compound; case; functional; remark; isotropic component of the germanium-73 hyperfine tensor [MHz]; anisotropic ⁷³Ge hyperfine coupling constant b (A∥ = a + 2b) [MHz]
germanium; antimony–vacancy pair (E center), at the measured lattice, charge -1, spin 1, about C3v symmetry, nucleus: Ge with 4 Ge at 2.45 to 2.46 Å, 4.24 Å from the atom with the most spin, mean of 3 alike; DD-PBE0 on HSE06 geometries; "the ground state is unsure; probably depends on the cell's size; the isotropic part lacks core polarization"; -2.03; -0.67